DFT results

DD-RSH-CAM run on zincblende zinc sulfide, substitutional Ni on the Zn site (remark: this method missed its lab check on levels) finished: E_ZPL (hole capture, initial charge -1) = 3.89 eV, reorganization energy for hole capture by the q = -1 defect = 0.27 eV, mean energy of the phonons coupled to hole capture by a centre of charge -1 = 30 meV, Huang–Rhys factor S (lower bound, hole capture, q = -1) = 9.1, classical activation barrier to radiationless hole capture at a centre of charge -1 = 12.00 eV, emission maximum assuming radiative hole capture by a center of charge -1 = 3.62 eV